First-principles data

## cubic BaSrAlNbO6 in F-43m, no. 216
r2SCAN results
remark: doubtful
mean electron mass: 1.00 m_e

## trigonal Ta2Nb3HfC6 (tantalum niobium hafnium carbide) in P3m1, no. 156
r2SCAN results
volume: 11.4 Å³/atom

## kesterite-type Cu2ZnGeTe4, -1.5% biaxial strain in (001), no Poisson relaxation
r2SCAN results
lowest optical phonon at the zone centre (negative if imaginary): 54.27 cm⁻¹

## rhombohedral ordered Sn0.1875Si0.3125Ge0.5 in R3m, no. 160
PET-OMAD-S (machine-learned potential) results
elastic constant C44: 26.79 GPa
Poisson's ratio (Hill average): 0.286
Vickers hardness (empirical estimate): 4.745 GPa
longitudinal speed of sound in a polycrystal: 4.725 km/s
transverse speed of sound in a polycrystal: 2.586 km/s
elastic Debye temperature: 298.5 K

## tetragonal Ti3RuCN3 in P4mm, no. 99
HSE06 results
volume: 9.6 Å³/atom

## orthorhombic ScInO3 (scandium indium oxide) in Pnma, no. 62
PBEsol results
bulk modulus: 158 GPa

## tetragonal CsCd4P3 (cesium cadmium phosphide) in P4/mmm, no. 123
r2SCAN results
volume: 26.4 Å³/atom

## Rb2ClBr in P4/mmm, on the lattice of Cs2ClBr
PBEsol results
lowest optical phonon at the zone centre (negative if imaginary): 33.94 cm⁻¹
mean electronic relative permittivity: 2.307
long-wavelength refractive index (mean over directions): 1.519
birefringence (extraordinary less ordinary index): -0.002

## tetragonal Nb-Cr-Re compound Nb10CrRe in I4/mmm, no. 139
r2SCAN results
density: 9.412 g/cm³
mean distance to the nearest neighbour: 2.789 Å
lattice constant a: 4.569 Å
lattice constant c: 19.73 Å
mean distance from the Cr site to its 8 nearest neighbours: 2.753 Å

## orthorhombic La-Pt-Zn-Ag compound La2Pt4ZnAg3 in C222, no. 21
r2SCAN results
density of states within about 0.2 eV of the Fermi level: 0.333 states/eV per atom

## rhombohedral ZrHgSe2 (zirconium mercury selenide) in R3m, no. 160
PBEsol results
elastic constant C44: 0.58 GPa
Poisson's ratio (Hill average): 0.319

## orthorhombic Hf2CoP (hafnium cobalt phosphide) in Amm2, no. 38
HSE06 results
calculated band gap: 0.00 eV

## trigonal CsRbZn2P2 (cesium rubidium zinc phosphide) in P-3m1, no. 164
PET-OMat-S (machine-learned potential) results
shear modulus (Hill average): 21.10 GPa
Young's modulus (Hill average): 52.28 GPa
elastic constant C11: 93.01 GPa
elastic constant C12: 27.01 GPa
elastic constant C13: 7.96 GPa
elastic constant C33: 49.46 GPa

## rhombohedral ordered Mg0.5Zn0.5Se in R-3m, no. 166
LDA results
volume: 19.1 Å³/atom

## orthorhombic ordered Ga0.4Al0.6N in Imm2, no. 44, at a pressure of 20 GPa
PBEsol results
lowest optical phonon at the zone centre (negative if imaginary): 128.4 cm⁻¹
mean lattice thermal conductivity at 300 K: 136.5 W/(m K)
mean lattice thermal conductivity at 300 K with a single isotope of each element: 146.9 W/(m K)

## monoclinic Mg6Ga3Si2Ge in C2, no. 5, biaxial ε∥ = -0.8%, (001) plane
PBEsol results
remark: without LO-TO splitting
top optical phonon: 338 cm-1

## AgInTe2 in I-42d, +0.75% uniaxial strain along [110]
PBEsol results
energy relative to the unstrained cell: 0.234 meV/atom
uniaxial stress, positive in tension: 0.301 GPa

## TiMoSi4C6 in Pmm2
WC results
remark: doubtful: it includes the strain energy of another functional's geometry
energy of formation: -0.03 eV/atom

## monoclinic CaPtAs2O8 in C2/m, no. 12, biaxial ε∥ = -1%, (001) plane
r2SCAN results
volume: 12.8 Å³/atom

## orthorhombic Mg-Ti-Cu compound MgTiCu4 in Cmmm, no. 65
rMS-RPBEl results
density of states within about 0.2 eV of the Fermi level: 0.422 states/eV per atom

## monoclinic Ti2MoS5Se in Cm, no. 8
rVV10 results
energy of formation: -1.09 eV/atom

## orthorhombic MnAlF5 (manganese aluminum fluoride) in Immm, no. 71, biaxial ε∥ = +2.4%, (100) plane
HSE06 results
lattice constant a: 3.560 Å
lattice constant b: 6.457 Å
lattice constant c: 7.775 Å
density: 3.287 g/cm³
mean distance to the nearest neighbour: 1.852 Å
shortest distance from F to its first shell of neighbours: 1.780 Å
measured: unstrained MnAlF5 (Ama2): density 3.52 g/cm³ (pycnometry)

## Ba3SrSSe3 in Pmmm
PBEsol+SOC results
calculated band gap: 1.82 eV

## monoclinic GeAlGaO4 in Cc, no. 9
PBEsol results
static permittivity: 9.5